r²SCAN + T-matrix gives interstitial Si in wurtzite AlN in P63mc (charge +2) (remark: not checked against measurements; the defect's scattering is probably a little low; a weak resonance can come from the cell's size; rough, as a distortion around the defect is nearly unstable) a resonance frequency for phonon scattering of 2.1 THz.

r²SCAN + T-matrix predicts that indium-site gallium (Ga_In) in ZB InAs (uncharged) (remark: not checked against measurements; the host's gap nearly or wholly closes in this functional) has a resonance frequency for phonon scattering of 2.4 THz.

HSE06 (partly with r²SCAN force constants) + T-matrix predicts that silicon-site barium (Ba_Si) in 3C-SiC (net charge: +2, number of unpaired electrons: 4) (remark: not checked against measurements; the defect's scattering is probably a little low; a weak resonance can come from the cell's size; leaves out scattering by the defect's spin or reorientation) has a resonance frequency for phonon scattering of 3.0 THz.

r²SCAN + T-matrix predicts that aluminum-site indium (In_Al) in zinc blende AlP in F-43m (uncharged) (remark: not checked against measurements) has a resonance frequency for phonon scattering of 2.4 THz.

HSE06 (partly with r²SCAN force constants) + T-matrix gives boron-site arsenic (As_B) in cubic BP (in the q = +2 charge state) (remark: not checked against measurements; from a small supercell, whose images affect the defect strongly) a resonance frequency for phonon scattering of 5.0 THz.

PBEsol (partly with r²SCAN force constants) + T-matrix predicts that Mn on Mg's site in MgO in Fm-3m (neutral, 5 unpaired electrons) (remark: not checked against measurements; leaves out scattering by the defect's spin or reorientation) has a resonance frequency for phonon scattering of 5.3 THz.

PBEsol (partly with r²SCAN force constants) + T-matrix gives a substitutional selenium impurity (Se_Si) in Si-I (defect charge +1, spin magnetic moment 1 μ_B) (remark: not checked against measurements; leaves out scattering by the defect's spin or reorientation; from a small supercell, whose images affect the defect strongly) a resonance frequency for phonon scattering of 6.4 THz.

r²SCAN + T-matrix predicts that Ni on Ge's site in zinc-blende GeSi in F-43m (ordered model, neutral) (remark: not checked against measurements; rough, as its electronic state depends on the k-points; the real, disordered material conducts heat much less well) has a resonance frequency for phonon scattering of 1.1 THz.

r²SCAN + T-matrix gives gallium-site antimony (Sb_Ga) in ZnInGaO4 in R3m (ordered structure, neutral charge state) (remark: not checked against measurements; the real, disordered material conducts heat much less well; rough, as an atom is too loosely held to be harmonic) a resonance frequency for phonon scattering of 0.94 THz.

PBEsol (partly with r²SCAN force constants) + T-matrix gives a substitutional cadmium impurity (Cd_Ge) in α-Ge (in the q = -2 charge state) (remark: not checked against measurements; the host's gap nearly or wholly closes in this functional; sensitive to a small gap between the defect's levels) a resonance frequency for phonon scattering of 1.5 THz.

r²SCAN + T-matrix gives aluminum-site tin (Sn_Al) in alpha-Al2O3 (in the q = -1 charge state) (remark: not checked against measurements; the defect's scattering is probably a little low; a weak resonance can come from the cell's size) a resonance frequency for phonon scattering of 3.5 THz.

r²SCAN + T-matrix gives oxygen-site sulfur (S_O) in argutite (GeO2) (uncharged) (remark: not checked against measurements) a resonance frequency for phonon scattering of 3.0 THz.

HSE06 (partly with r²SCAN force constants) + T-matrix gives aluminum-site indium (In_Al) in zinc blende AlAs (uncharged) (remark: not checked against measurements) a resonance frequency for phonon scattering of 2.0 THz.

r²SCAN + T-matrix predicts that a substitutional strontium impurity (Sr_C) in diamond (C) (defect charge -1, spin magnetic moment 1 μ_B) (remark: not checked against measurements; leaves out scattering by the defect's spin or reorientation; its structure depends on the supercell's size) has a resonance frequency for phonon scattering of 3.7 THz.

PBEsol (partly with r²SCAN force constants) + T-matrix predicts that beryllium-site zinc (Zn_Be) in bromellite (BeO) (uncharged) (remark: not checked against measurements) has a resonance frequency for phonon scattering of 4.5 THz.

HSE06 (partly with r²SCAN force constants) + T-matrix predicts that nitrogen-site fluorine (F_N) in cubic BN (defect charge +1, spin magnetic moment 1 μ_B) (remark: not checked against measurements; the defect's scattering is probably a little low; a weak resonance can come from the cell's size; leaves out scattering by the defect's spin or reorientation; from a small supercell, whose images affect the defect strongly; rough, as an atom is too loosely held to be harmonic; rough, as its distortion may be an artifact of one k-point) has a resonance frequency for phonon scattering of 2.2 THz.

HSE06 (partly with r²SCAN force constants) + T-matrix gives a vacancy on N's site in β-Si3N4 in P63/m (6h N site, charge +1) (remark: not checked against measurements; the defect's scattering is probably a little low; a weak resonance can come from the cell's size; this method makes the pure crystal's conductivity far too high; a lower structure may have been missed; this charge state may not be the stable one) a resonance frequency for phonon scattering of 3.2 THz.

PBEsol (partly with r²SCAN force constants) + T-matrix gives a vacancy on the O sublattice of tetragonal rutile SnO2 (uncharged) (remark: not checked against measurements; a lower structure may have been missed; this charge state may not be the stable one) a resonance frequency for phonon scattering of 1.7 THz.

r²SCAN + T-matrix predicts that antimony-site boron (B_Sb) in AlSb in F-43m (in the q = -2 charge state) (remark: not checked against measurements; the defect's scattering is probably a little low; a weak resonance can come from the cell's size) has a resonance frequency for phonon scattering of 3.2 THz.

PBEsol (partly with r²SCAN force constants) + T-matrix gives boron-site phosphorus (P_B) in cubic BAs in F-43m (uncharged) (remark: not checked against measurements; rough, as its electronic state depends on the k-points; the force constants are rough) a resonance frequency for phonon scattering of 2.3 THz.

r²SCAN + T-matrix gives nitrogen-site boron (B_N) in hexagonal GaN (+4 charge state, B relaxes to an interstitial-like position next to the vacated site) (remark: not checked against measurements; the defect's scattering is probably a little low; a weak resonance can come from the cell's size; rough, as a distortion around the defect is nearly unstable) a resonance frequency for phonon scattering of 2.1 THz.

r²SCAN + T-matrix predicts that fluorine at an interstitial site (F_i) in zinc blende InP in F-43m (in the q = -1 charge state) (remark: not checked against measurements; the defect's scattering is probably a little low; a weak resonance can come from the cell's size) has a resonance frequency for phonon scattering of 3.1 THz.

HSE06 (partly with r²SCAN force constants) + T-matrix gives gallium-site lead (Pb_Ga) in zinc blende GaAs (in the q = +1 charge state) (remark: not checked against measurements; the defect's scattering is probably a little low; a weak resonance can come from the cell's size; from a small supercell, whose images affect the defect strongly) a resonance frequency for phonon scattering of 1.6 THz.

HSE06 (partly with r²SCAN force constants) + T-matrix predicts that antimony-site carbon (C_Sb) in cubic GaSb (in the q = -1 charge state) (remark: not checked against measurements; the defect's scattering is probably a little low; a weak resonance can come from the cell's size) has a resonance frequency for phonon scattering of 2.9 THz.

r²SCAN + T-matrix gives P on O's site in alpha-Ga2O3 in R-3c (charge -1) (remark: not checked against measurements; the defect's scattering is probably a little low; a weak resonance can come from the cell's size) a resonance frequency for phonon scattering of 2.4 THz.

HSE06 (partly with r²SCAN force constants) + T-matrix predicts that Zr on Hf's site in monoclinic HfO2 in P21/c (neutral) (remark: not checked against measurements; the host's anharmonic force constants fit less well than usual) has a resonance frequency for phonon scattering of 8.2 THz.